Simulation summary

r2SCAN meta-GGA predicts that an In atom (neighbours O at 2.04, 2.15, 2.16, 2.23 and 2.38 Å; nearest metal Zn at 3.08 Å; 2.85 Å from the defect) at interstitial H (charge +1; as a hydroxyl; nearest metals In at 2.5 Å, Zn at 2.5 Å, Zn at 2.5 Å, Zn at 2.7 Å and In at 2.8 Å) in amorphous In-Ga-Zn oxide (In:Ga:Zn = 1:1:4) (remark: not checked against measurements; a learned potential made the glass; includes a lasting rearrangement of the glass; without the cell's charged background, about 0.2 eV higher per unit of positive charge; with the core hole its sign may differ) has an In 1s XPS binding energy shift (initial-state approximation) referenced to the mean of all In sites in the defect-free film of 0.11 eV and an In 1s binding energy shift in the initial-state approximation, relative to the same atom without the defect of 0.40 eV. r2SCAN ΔSCF on r2SCAN+rVV10 geometries predicts that a Si atom (in C2H8NSi; bonded to 2 H and N, and to O of the surface) of reacted SiH3(NMe2) (split into C2H8NSi (on Mo and O) and H (on Mo)) on O-covered Mo(110) (0.50 ML, threefold sites, 2×1) (adsorption density 0.89 nm⁻²) (remark: not checked against measurements; other products may be lower) has a core-level Si 2p3/2 binding-energy shift (relative to Si bonded to 3 H and N in gaseous SiH3(NMe2), after adding the adsorbate-free surface's work function) of 0.20 eV, an initial-state part of the Si 2p3/2 shift (relative to Si bonded to 3 H and N in gaseous SiH3(NMe2), after adding the adsorbate-free surface's work function) of 2.32 eV and a final-state (screening) part of the Si 2p3/2 shift (relative to Si bonded to 3 H and N in gaseous SiH3(NMe2), after adding the adsorbate-free surface's work function) of -2.12 eV. r2SCAN meta-GGA gives oxygen vacancy (V_O) close to the interface between amorphous HfO2 and amorphous InGaZn4O7 (at a depth of 1.8 Å in amorphous InGaZn4O7 from interface 1, with 1 Ga, 1 In and 2 Zn nearest neighbors) (remark: one site in one model; shallow levels aren't counted; a lower structure may be missing) a lowest-formation-energy charge state across the whole amorphous InGaZn4O7 band gap of 2 e. transition-state theory on rev-vdW-DF2//r2SCAN+rVV10 predicts that HfCl4 adsorbed on a full inhibitor layer of butylamine (bound by BuNH2 → C4H10N* + ½ H2; 6.1 per nm²) on bare Cu(111) (1.48 nm² cell, gas at 10 Pa) (remark: not checked against measurements; with estimated vibrations) has a log₁₀ of the equilibrium fractional surface coverage of the undissociated molecule at 250 °C, reactions excluded of -10.9. HSE06 hybrid DFT predicts that interstitial C in β-Ga2O3 (C2/m) (charge +3, spin 1/2, about Cs symmetry, nucleus: Ga with 6 O at 1.87 to 2.16 Å, 2.56 Å from the atom with the most spin) (remark: this charge is never the stable one; the isotropic part lacks core polarization) has a smallest-magnitude principal value of the ⁶⁹Ga hyperfine tensor of 119 MHz, a gallium-69 hyperfine parameter along the principal axis of second-strongest coupling of 119 MHz and a principal value of A(⁶⁹Ga) with the greatest magnitude of 127 MHz. r2SCAN+rVV10 gives H2 adsorbed on a full inhibitor layer of (dimethylamino)trimethylsilane (bound by SiMe3(NMe2) + H* → SiC3H9* + C2H7N; 2.0 per nm²) on β-Si3N4(0001) with surface group densities of 6.0 nm⁻² (OH) and 6.0 nm⁻² (NH) (slab cell with a surface area of 1.50 nm²) (remark: the slab has a lower form) a closest H···H contact between the adsorbed molecule and the surface of 2.62 Å and an adsorbate net charge from Bader analysis of 0.00 e. r2SCAN meta-GGA gives an O atom (bonded to 3 In; 3.35 Å from the defect) at interstitial H (charge +1; as a hydroxyl; nearest metals In at 2.6 Å, In at 2.7 Å, In at 2.7 Å, Ga at 2.9 Å and In at 3.0 Å) in amorphous phase of In-Ga-Zn-O with 10:1:1 cation stoichiometry (remark: not checked against measurements; a learned potential made the glass; without the cell's charged background, about 0.2 eV higher per unit of positive charge; with the core hole its sign may differ) an O 1s XPS binding energy shift (initial-state approximation) referenced to the mean of all O sites in the defect-free film of -0.31 eV and an O 1s binding energy shift in the initial-state approximation, relative to the same atom without the defect of 0.06 eV. rev-vdW-DF2 predicts that the band of the scissor of SiH2 bonded to two O (one mode per cell) at the reacting site after the step O-SiH2I* + H2O → O-SiH2(OH)* + HI (earlier: SiH2I2 binds at O-H and loses I as HI) on hydroxylated α-cristobalite SiO2(101) (single silanols, 4.9 OH/nm²) (A_cell = 1.6 nm²) (remark: such values missed their lab check in r2SCAN+rVV10; the product may have lower forms) has a vibrational frequency in the harmonic approximation of 946 cm^-1.